Calculations on the B_C–Cl_C complex in 4H-carborundum (4H polytype, charge +2, on the C site with 4 Si at 1.88 to 1.90 Å and the C site with 4 Si at 1.89 Å, atom: Si with 2 C at 1.83 Å, 1 B at 1.85 Å and 1 Cl at 2.33 Å, 1.8 Å from the defect) with DFT-r2SCAN yield a Si Bader charge q (ground state) of 2.47 e and a Bader charge difference Δq of Si (defective minus pristine crystal) of -0.27 e. Calculations on vacancy-compensated Er-doped ZrO2 in the antipolar Pbca structure, 6.25% Er on cation sites, 1.56% V_O on O sites (epitaxially strained to the (111) plane of the polar phase at +2% biaxial strain, in its own lowest-energy orientation, single Zr30Er2O63 SQS) with HSE06 on r2SCAN+rVV10 geometries (remark: not checked against measurements; 4f levels left out) yield a calculated VBM–CBM gap (counting any defect levels) of 5.1 eV. Calculations on the reaction 2 Ni(CH2CHCH2)Cp(g) + 17/2 [AlH(CH3)2]2(g) → Ni2Al3(s) + 2 Al(CH2CHCH2)(CH3)2(g) + 2 AlCp(g) + 10 Al(CH3)3(g) + 17/2 H2(g) with r2SCAN+rVV10//rev-vdW-DF2 (remark: this method missed its lab check, putting depositions too far uphill) yield an electronic reaction energy ΔEr of 3.95 eV, a Gibbs reaction energy at 200 °C, all gases at 1 bar each of -4.78 eV, a Gibbs reaction energy at 300 °C, all gases at 1 bar each of -6.45 eV and a Gibbs reaction energy at 400 °C, all gases at 1 bar each of -8.12 eV. With rev-vdW-DF2, we obtain for O3 adsorbed on Ru(0001) precovered with 1.3 cod per nm² (1.59 nm² cell, cod: 1,5-cyclooctadiene) (remark: this method missed its lab check on clean surfaces; includes a transfer of charge that depends on the cell, and is probably overstated; an adsorbed state may be short-lived; only a state on top of the layer, and a chemisorbed one may have been missed; it may split as it lands) an energy of adsorption (negative = exothermic) of -0.99 eV.